DFT results

conversion of adsorbed Cp to adsorbed CHCHCHCHCH on W(110) by harmonic transition-state theory on rev-vdW-DF2 (remark: this method missed its lab check on barriers) -> log10(kf/s⁻¹) at 200 °C 8.3, log10(kf/s⁻¹) at 300 °C 9.1, log10(kf/s⁻¹) at 400 °C 9.6, log10(k_−1/s⁻¹), reverse step, T = 300 °C 2.0
underdense amorphous InGaZnO₄ of density 4.75 g/cm³, In atom (bonded to 5 O; 2.86 Å from the defect) at an O vacancy (charge +2; the missing O was bonded to 1 In, 1 Ga and 2 Zn; nearest metals Zn at 2.0 Å, Ga at 2.1 Å, Zn at 2.1 Å, In at 2.9 Å and Zn at 3.1 Å) by r2SCAN (remark: not checked against measurements; a learned potential made the glass; without the cell's charged background, about 0.2 eV higher per unit of positive charge; with the core hole its sign may differ) -> initial-state In 1s binding energy relative to the average for indium in the defect-free film 0.33 eV, initial-state chemical shift of the In 1s XPS binding energy from the same atom's defect-free value 0.21 eV
amorphous SiO2 with 4.1 OH per nm², reaction C5H13O2Si* + H2O → C5H14O3Si + H* at a full inhibitor layer of trimethoxy(propyl)silane (bound by Si(nPr)(OMe)3 + H* → SiC5H13O2* + CH4O; 2.8 per nm²), 1.45 nm² cell, gas at 10 Pa by transition-state theory on ωB97M-V//r²SCAN+rVV10 (remark: r2SCAN+rVV10 missed its lab check on layers' densities and losses; one patch of a glass that a learned potential made; the slab has a lower form) -> Ea(from adsorbed state, 250 °C) in the Arrhenius rate law 1.35 eV, lg(k/s⁻¹) for the reaction starting from the adsorbed state, 250 °C -1.6, log10 of the rate constant of the reverse reaction in s⁻¹ at 250 °C 4.0, log10(k_des/s⁻¹) of the gaseous product at 250 °C 12.5, log10 of the reaction probability per surface collision at 250 °C -14.6
hydroxylated HfO₂ (monoclinic) (-111), 2.3 terminal + 2.3 bridging OH/nm^2, reaction O-Hf(NMe2)3* → O-HfH(NMe2)2* + MeN=CH2 (β-hydride elimination; following O-H* + Hf(NMe2)4 → O-Hf(NMe2)3* + HNMe2; the grafted Hf is bonded to two O of the surface), 1.31 nm² supercell by transition-state theory on ωB97M-V//r²SCAN+rVV10 (remark: not checked against measurements; the products lie above the transition state; the saddle may be that of another motion) -> decadic logarithm of the kinetic constant for passing over the barrier, k in s⁻¹, at 100 °C -11.6, decadic logarithm of the kinetic constant for passing over the barrier, k in s⁻¹, at 200 °C -6.5, decadic logarithm of the kinetic constant for passing over the barrier, k in s⁻¹, at 300 °C -3.2, decadic logarithm of the kinetic constant for passing over the barrier, k in s⁻¹, at 400 °C -0.9